rVV10 run on SnMoTe4 in P-6m2, neutral V_Sn, 24-atom supercell finished: density of states N(E) averaged over approximately EF ± 0.4 eV = 0.526 states/eV per atom
N12 run on Ca3AuSn3Ge2 in P31m, neutral V_Ge, 27-atom supercell finished: density of states N(E) averaged over approximately EF ± 0.4 eV = 0.413 states/eV per atom
mBEEF run on VSnS2Se2 in P-3m1 finished: density of states N(E) averaged over approximately EF ± 0.4 eV = 0.279 states/eV per atom, electron spin polarization in an energy window around EF = 82.67 %, maximum spin magnetic moment on a single atom = 1.573 Bohr magnetons
HSE12s run on La2AuGe in P2_1/m finished: density of states N(E) averaged over approximately EF ± 0.4 eV = 0.811 states/eV per atom
hybrid DFT (HSE06) run on Ba2Nb5O9 in P4/mmm, Se_O (site 1 of 4), 1/18 substitution finished: density of states N(E) averaged over approximately EF ± 0.4 eV = 0.156 states/eV per atom
DFT (PBEsol) run on AuInSb in F-43m finished: density of states N(E) averaged over approximately EF ± 0.4 eV = 0.527 states/eV per atom
N12 run on Y2In3 in Fdd2, Cd substituting for In (11-fold site), 1 in 18 finished: density of states N(E) averaged over approximately EF ± 0.4 eV = 0.722 states/eV per atom
DFT (PBEsol) run on CeIrIn5 in P4/mmm, Ga_In (12-fold site), 1/20 substitution finished: density of states N(E) averaged over approximately EF ± 0.4 eV = 1.122 states/eV per atom, electron spin polarization in an energy window around EF = 37.27 %, maximum spin magnetic moment on a single atom = 0.573 Bohr magnetons
DFT (PBEsol) run on LaPt4Ag in F-43m, Cd_Ag, 1/4 substitution finished: density of states N(E) averaged over approximately EF ± 0.4 eV = 0.549 states/eV per atom
DFT (r2SCAN) run on Zr3SnTe8 in P63mc, neutral Zr interstitial, 24-atom cell finished: density of states N(E) averaged over approximately EF ± 0.4 eV = 0.343 states/eV per atom
DFT (PBEsol) run on Ti6Cu4In5Pb in Amm2 finished: density of states N(E) averaged over approximately EF ± 0.4 eV = 0.774 states/eV per atom
HSE03 run on Nb2CN in Cmc21, As substituting for N, 1 in 8 finished: density of states N(E) averaged over approximately EF ± 0.4 eV = 0.453 states/eV per atom
DFT (PBEsol) run on MnCo3Se4 in P-43m, neutral V_Mn, 32-atom supercell finished: density of states N(E) averaged over approximately EF ± 0.4 eV = 0.923 states/eV per atom, total spin magnetic moment of the cell = 0.000 Bohr magnetons, maximum spin magnetic moment on a single atom = 0.000 Bohr magnetons
SG4 run on TaV5C6 in C2/m, neutral v_V (site 3 of 3), 36-atom supercell finished: density of states N(E) averaged over approximately EF ± 0.4 eV = 0.476 states/eV per atom
hybrid DFT (HSE06) run on CaPtPb2O6 in Cmmm, neutral Ca_Pb, 30-atom supercell finished: density of states N(E) averaged over approximately EF ± 0.4 eV = 0.331 states/eV per atom
DFT (r2SCAN) run on MgPt2Ga in P4/mmm finished: density of states N(E) averaged over approximately EF ± 0.4 eV = 0.237 states/eV per atom